W substituting for Sc (site 1 of 3) in Sc7P3 (P6_3mc, hexagonal) (1 in every 28 substituted) was studied in r2SCAN, where its density of electronic states g(E) within roughly 0.4 eV on either side of the Fermi level equals 0.793 states/eV per atom.
a (100)-oriented La2Ni2Ga surface (P4/mbm, tetragonal) (slab thickness = 3.6 Å) was studied in LDA (remark: doubtful: it includes the strain energy of another functional's geometry), where its surface energy γ equals 1.25 J/m^2.
The (11-20) surface of Hf6SnC (R-3) (12.7 Å film) was studied in PBEsol, where its workfunction equals 3.67 eV.
Sb2SSeI2 (Pm) was studied in HSE06+D3(BJ), where its effective mass of electrons equals 0.25 m_e.
Within LDA, a (010)-oriented BaSr4O5 surface (C2/m, monoclinic) (slab thickness = 7.3 Å) (remark: doubtful: it includes the strain energy of another functional's geometry) is found to have a surface energy γ of 1.14 J/m^2.
Nb substituting for Pb in PbO2 (Pnma) (1 in 8) was studied in TM (remark: doubtful: it includes the strain energy of another functional's geometry), where its substitutional energy equals -6.39 eV.
Within AM05, Br substituting for O (site 1 of 3) in Mg3V2O8 (Cmce, orthorhombic) (1 in every 16 substituted) is found to have a total spin moment per cell of 1 Bohr magnetons and a maximum site-projected spin moment of 0.852 Bohr magnetons.
Within PET-OMat-S (machine-learned potential), Ba substituting for Sr in Sr2Rh3Sn (R-3m, rhombohedral) (1 in every 8 substituted) is found to have a substitutional energy of 0.43 eV.
The (010) surface of FeSb2 (Pnnm) (12.9 Å film) was studied in PBEsol (remark: doubtful), where its surface energy γ equals 1.23 J/m^2.
A neutral Sc vacancy (6-fold site) in Sc3Al3N2O6 (C2/m, monoclinic) (28-atom simulation cell) was studied in MS0 (remark: doubtful: the moment doesn't fit the electron count, so bands are partly filled on this k-mesh), where its total spin moment per cell equals 2.071 Bohr magnetons and its maximum site-projected spin moment equals 0.576 Bohr magnetons.
PbSnSSe (R3m, rhombohedral) was studied in r2SCAN, where its volume equals 27.1 Å3/atom.
Within vdW-DF3-opt1, As substituting for S (site 1 of 3) in Pt4S4SeTe3 (Cm, monoclinic) (1 in every 12 substituted) (remark: doubtful: it includes the strain energy of another functional's geometry) is found to have a substitutional energy of 0.16 eV.
a (101)-oriented KMnCl3 surface (P4/mbm, tetragonal) (slab thickness = 8.1 Å) was studied in PBEsol (remark: not the ground state), where its surface energy γ equals 0.16 J/m^2.
Te substituting for I in Na2TcI6 (R-3, rhombohedral) (1 in every 24 substituted) was studied in r2SCAN, where its density of electronic states g(E) within roughly 0.4 eV on either side of the Fermi level equals 0.730 states/eV per atom.
Within HSE06, F substituting for B in La3Rh9B2Sb (P-3m1, trigonal) (1 in every 4 substituted) is found to have a density of electronic states g(E) within roughly 0.4 eV on either side of the Fermi level of 0.479 states/eV per atom.
Co substituting for Ag in delafossite AgAlO2 (R-3m, rhombohedral) (1 in every 7 substituted) was studied in PBEsol, where its total spin moment per cell equals 1.999 Bohr magnetons and its maximum site-projected spin moment equals 1.934 Bohr magnetons.